DFT results

Formula; Symmetry; Theory; K0 [GPa]; measured
TaNbSe5; P2/m; MACE-MPA-0 (machine-learned potential); 5; -
cubic zirconium oxide; Fm-3m; PET-MAD-S 1.6 (machine-learned potential); 245; ZrO2 (cubic, Fm-3m): bulk modulus 239 GPa (film, nanostructure, nanocrystalline, 5-10 nm grains, stabilizer-free, derived from indentation, nanoindentation)
YAl3O6; R-3; MACE-MPA-0+D3(BJ) (machine-learned potential); 172; -
Mo5Al3; I4/mcm; PET-OMat-S (machine-learned potential); 185; -